Computed values

| Crystal | Space group | Case | Method | Remark | Result |
|---|---|---|---|---|---|
| 2H-MoS2 | P63/mmc | C on S's site next to F on S's site, 2H polytype, at the measured lattice, charge 0, C3v symmetry, local vibrational mode: the 2nd highest of 2, 2-fold degenerate | RPBE | - | harmonic vibrational frequency 628 cm^-1 |
| alpha-cristobalite SiO$_{2}$ (101) surface carrying 4.9 × 10¹⁴ single silanols/cm² | - | band of the antisymmetric N-C stretch of CH3 bonded to N (the higher in wavenumber of 2 such; 2 modes per cell) at the reacting site after the step O-H* + HfCp(NMe2)3 → O-Hf(NMe2)3* + CpH, cell area 1.6 nm² | rev-vdW-DF2 | such values missed their lab check in r2SCAN+rVV10; the product may have lower forms | intensity-weighted average harmonic wavenumber 1147 cm^-1 |
| β-gallium oxide | - | nitrogen–zinc complex ($\mathrm{N_{O}}$–$\mathrm{Zn_{Ga}}$), charge +3, at a 4-fold site of Ga and a 3-fold site of O, C1 but nearly Cs symmetry, local vibrational mode: the highest of 2 | RPBE at r²SCAN's lattice | its lab check passed, but had no case like this | harmonic vibrational frequency 984 cm^-1 |
| clean Pt(111) | - | band of the Mo-O stretch of O bonded to Mo (one mode per cell) at the reacting site after the step MoO2Cl2 → MoOCl2* + O*, cell area 1.1 nm² | DFT-PBEsol | such values missed their lab check in r2SCAN+rVV10; the product may have lower forms | harmonic frequency 995 cm^-1 |
| clean Mo(110) | - | band of the rock of CH3 bonded to N (the 3rd highest in wavenumber of 4 such; one mode per cell) at the reacting site before the step NMe2* → MeN=CH2* + H* (earlier: NMe2 is adsorbed alone), cell area 1.1 nm² | r²SCAN+rVV10 | such values missed their lab check in r2SCAN+rVV10 | harmonic frequency 1072 cm^-1; harmonic frequency with H replaced by D 826 cm^-1 |
| otherwise H-terminated Si(001)-2×1 | - | band of the rock of CH3 bonded to Si (2 modes per cell) at the reacting site after the step SiH3CH3(g) → SiH3* + CH3* (at the two atoms of one dimer (bare Si and bare Ge)), cell area 2.4 nm² | rev-vdW-DF2 | the product may have lower forms | intensity-weighted average harmonic wavenumber 763 cm^-1 |
| 4H-silicon carbide | P6$_{3}$mc | sulfur-for-silicon substitution ($\mathrm{S_{Si}}$), 4H polytype, charge +2, C3v symmetry, local vibrational mode: the 2nd highest of 3, mostly of atoms other than the defect's S, 2-fold degenerate, in a phonon gap | RPBE at r²SCAN's lattice | its lab check passed, but had no case like this | harmonic vibrational frequency 688 cm^-1 |
| zinc blende ZnSe | F$\bar{4}$3m | hydrogen–hydrogen complex ($\mathrm{H_{i}}$–$\mathrm{H_{i}}$), charge 0, D2d symmetry, local vibrational mode: the highest of 3, mainly a stretch of H-H | PBEsol at r²SCAN's lattice | - | harmonic wavenumber for a supercell of 64 lattice sites with single-k-point sampling 3932 cm^-1 |